Simulation summary

Q: What does RPBE//r²SCAN+rVV10 give for the reaction ZrBr* + F* + SiBr4(g) → ZrBr2* + SiFBr3(g) at a top Zr atom (originally bonded to 6 F) on ZrF₄ (β polymorph), (1̄11) surface (1.80 nm² cell) (remark: not checked against measurements; a state may be metastable)?
A: The ΔE_rxn for the ligand-uptake step is 0.40 eV.

Task: estimate the rev-vdW-DF2//r²SCAN+rVV10 result for the reaction Hf(OCH3)2* + F* + CH3OH(g) → Hf(OCH3)3* + HF(g) at a top Hf atom (originally bonded to 5 F and 1 O) on am-HfO₂ with 6.7 F per nm² of surface (1.19 nm² cell) (remark: not checked against measurements; one patch of a glass that a learned potential made; the surface is metastable, as it has a lower form).
Answer: ΔE_rxn for the ligand-uptake step 0.28 eV

Task: estimate the rev-vdW-DF2//r²SCAN+rVV10 result for the reaction In(SCH3)* + CH3SH(g) → In(SCH3)2* + H* (on O) at a top In atom (originally bonded to 5 O) on bare bixbyite In₂O₃(111) surface (1.78 nm² cell) (remark: not checked against measurements; a state may be metastable).
Answer: ΔE_rxn for the ligand-uptake step -1.25 eV

Q: What does ωB97M-V//r²SCAN+rVV10 give for the reaction GaI2* + F* + SiI4(g) → GaI3* + SiFI3(g) at a top Ga atom (originally bonded to 3 F and 2 O) on (010) surface of fluorinated β-Ga₂O₃, 11.6 F atoms/nm² (1.37 nm² cell) (remark: not checked against measurements; a state may be metastable; the surface is metastable, as it has a lower form)?
A: The ΔE_rxn for the ligand-uptake step is -0.65 eV.